Computed values

Crystal, Space group, Case, Functional, "Near-Fermi-level density of states (DOS, window half-width ≈ 0.2 eV) [states/eV per atom]"
monoclinic ordered GaP0.25Sb0.75, Cm, -2.4% biaxial strain in the (001) plane, optB88-vdW, 0.035